Calculated properties

[PBEsol] LaLuO3 (space group P-3m1): compression modulus = 144 GPa
[optB88-vdW] delafossite AgLuO2 (remark: doubtful: the cell isn't fully relaxed; without LO-TO splitting): highest-frequency Γ mode without LO–TO splitting = 588 cm-1